DFT results

1. gas-phase conversion of MoOF$_{4}$ to MoO(SiH$_{3}$)F$_{3}$ via silylation by Si$_{2}$H$_{6}$ with release of SiH$_{3}$F: ωB97X-D3(BJ) length of the reacting Mo–F bond in the first reactant 1.84 Å, BO_Mayer(Mo–F) of the reacting bond in reactant 1 0.90, Hirshfeld stockholder charge of the first reactant's molybdenum atom 1.13 e, Si–Si distance of the second reactant's reacting bond 2.33 Å, Si-Si Mayer bond order (reacting bond, second reactant) 0.95, Hirshfeld charge q(Si) at the reaction centre of the second reactant 0.2 e
2. the gas-phase dissociative electron attachment e⁻ + ZnMe(OCH2CF3) → ZnMe + OCH2CF3⁻: B2GP-PLYP-D3(BJ)//ωB97X-D3(BJ) (remark: not checked against measurements) thermochemical threshold E$_{th}$(0 K) 1.54 eV
3. electron-impact ion-pair formation from gas-phase WOF$_{2}$ giving WF$_{2}$⁺ and O⁻: PBE0-D3(BJ)//ωB97X-D3(BJ) (remark: not checked against measurements) thermochemical threshold E$_{th}$(0 K) 14.39 eV
4. HfF$_{4}$ on mixed F/NH-terminated β-Si$_{3}$N$_{4}$(0001), 6.0 F and 6.0 NH per nm², coverage 0.67 per nm², intact: r2SCAN+rVV10 substrate deformation energy E$_{def}$,sub 0.08 eV, distortion energy of the adsorbate, E$_{dist}$,ads 0.12 eV, interaction energy between the distorted adsorbate and distorted surface -0.97 eV, ΔE$_{c}$,nl on adsorption (nonlocal dispersion term) -0.23 eV, change in zero-point energy upon adsorption 0.02 eV, maximum adsorbate vibrational wavenumber (harmonic approximation) 680 cm-1
5. the gas-phase dissociative ionization e⁻ + BH2(NCO) → BH2 + NCO⁺ + 2 e⁻: r2SCAN-D4//ωB97X-D3(BJ) (remark: not checked against measurements) thermochemical threshold E$_{th}$(0 K) 17.46 eV
6. one Ca atom on free-standing monolayer h-BN with a 21.8° tilt boundary of pentagons and heptagons, with N-N bonds, where it lands from below: r2SCAN+rVV10 (remark: this method missed its lab check) z (mid-plane of the sheet = 0) -2.00 Å
7. HCl on Si-terminated NbSi$_{2}$(10-12): rev-vdW-DF2 Cl–H bond length in the adsorbate 1.31 Å
8. reaction WCp2* → W(cyclo[CCHCHCHCH])(Cp)* + H* on W(110): harmonic transition-state theory on rev-vdW-DF2 (remark: this method missed its lab check on barriers) log10 k$_{f}$(200 °C) in s⁻¹ 10.6, log10 k$_{f}$(300 °C) in s⁻¹ 11.0, log10 k$_{f}$(400 °C) in s⁻¹ 11.3, log10 k$_{b}$ (s⁻¹ per site, unit coverages) at 300 °C 3.8
9. carbon-doped oxide (SiCOH) with one CH3 per Si (amorphous Si$_{22}$C$_{22}$O$_{33}$H$_{66}$ model), reaction Si-O + HBr → Si-Br + H-O of one molecule with one Si-O bond, at one 1.65 Å bond picked for a low product, with the attacked Si bonded to 3 O and 1 C, and the leaving O to 2 Si at an angle of 128° to the bond: transition-state theory on r2SCAN+rVV10 (remark: not checked against measurements; the glass is a bond-switching model; rough, as the saddle's unstable mode wasn't resolved; no tunnelling or back reaction) log10 of the frequency factor in s⁻¹ at 25 °C, zero-point term included 10.6, common logarithm of the rate constant in s⁻¹ at T = 400 °C, given a molecule neighboring the bond 1.8, reaction rate per bond at 400 °C in equilibrium with a gas reservoir at 1 bar (log10 of the value in s⁻¹) -4.1, log10 of the frequency factor in s⁻¹ at 400 °C, zero-point term included 11.2, common logarithm of the rate constant in s⁻¹ at T = 900 °C, given a molecule neighboring the bond 6.0, reaction rate per bond at 900 °C in equilibrium with a gas reservoir at 1 bar (log10 of the value in s⁻¹) -0.1
10. PdHg in P213, r2SCAN structure: LAK + Boltzmann transport with a constant relaxation time (remark: the same calculation in r2SCAN missed its lab check on Hall coefficients for a constant mean free path) weak-field ordinary Hall coefficient at 295 K -0.985 ×10⁻¹⁰ m³/C
11. amorphous InGaZnO4 of low density (5.53 g/cm³), In atom (bonded to 4 O; 3.16 Å from the defect) at an O vacancy (charge +2; the missing O was bonded to 1 In, 1 Ga and 1 Zn; nearest metals Zn at 2.4 Å, In at 2.5 Å, Ga at 2.7 Å, Zn at 3.0 Å and In at 3.2 Å): DFT-r2SCAN (remark: not checked against measurements; a learned potential made the glass; without the cell's charged background, about 0.2 eV higher per unit of positive charge; with the core hole its sign may differ) initial-state In 1s core-level binding energy shift relative to the In average in the defect-free film 0.23 eV, initial-state In 1s core-level shift (CLS) from the same atom's binding energy in the pristine structure -0.02 eV
12. GaN, Ga interstitial, in its lowest form at each charge: DFT-HSE06 (remark: not checked against measurements) (+2/+1) charge transition level above the VBM at -1.5% hydrostatic volume change 2.055 eV, (+2/+1) charge transition level above the VBM at +1.5% hydrostatic volume change 1.992 eV, (+2/+1) charge transition level above the VBM at +2% biaxial strain in the (001) plane 2.132 eV, thermodynamic transition level (+2/+1) relative to the valence band maximum, uniaxial stress along [100] giving -1% strain, energetically preferred orientation 1.913 eV, thermodynamic transition level (+2/+1) relative to the valence band maximum, uniaxial stress along [100] giving +1% strain, energetically preferred orientation 1.984 eV